NaLiSeO4(100) surface (space group I-4, #82), film 5.3 angstroms in thickness; HSE06; ionization energy: 7.82 eV
Cs4LiNi5S8 (space group Pm, #6), near pair; r²SCAN+rVV10 (remark: doubtful: the moment doesn't fit the electron count, so bands are partly filled on this k-mesh); computed largest gap near EF: 0.719 eV; computed HOMO-LUMO gap: 0.000 eV
cadmium monosulfide (space group Cm, #8), In at the Cd position (site 6 of 6), sublattice concentration 1/18; PET-MAD-S 1.6 (machine-learned potential); substitution energy E_sub: 0.33 eV
SrMgZnGa2 (space group I-4m2, #119), Li at the Ga position, sublattice concentration 1/10; r²SCAN; substitution energy E_sub: 1.12 eV
Au4Ga3Sn3 (space group P3m1, #156), neutral vacant Au site (site 4 of 4), 40-atom simulation cell, with respect to the elemental phases; LDA (remark: doubtful: it includes the strain energy of another functional's geometry); ΔEf: 0.98 eV
Hf3ZrIr4Ni4 (space group Cm, #8); PET-OMat-S (machine-learned potential); heat of formation: -0.68 eV/atom
Ni3CuAl4 (space group Pmmm), Au substituting for Cu, 1 in 4; BLYP; mean density of states in a window of roughly ±0.4 eV centred on EF: 0.331 states/eV per atom
Cu2CdGeS4 (space group I-42m), (100) surface, 8.2 Å film; SG4; ionization energy: 5.52 eV
CrN (space group P63/mmc); PBEsol; a: 2.655 angstrom; c lattice constant: 10.24 angstrom; ρ: 7.014 g/cc; mean nearest-neighbour distance: 1.992 angstrom; shortest interatomic distance: 1.988 angstrom; vs measured: CrN (fcc, Fm-3m): density 6.12 g/cm³
CaSn2S3(110) surface (space group I4/mmm, #139), film 8.6 angstroms in thickness; PBEsol; computed minimum direct band gap: 0.663 eV
Ti4Si2CN (space group P-3m1, #164); MVS; mean density of states in a window of roughly ±0.4 eV centred on EF: 0.393 states/eV per atom
TaNb3N4 (space group Amm2, #38), neutral vacant N site (next to 4 Nb and 2 Ta), 24-atom simulation cell, with respect to the elemental phases; PBEsol; ΔEf: 4.76 eV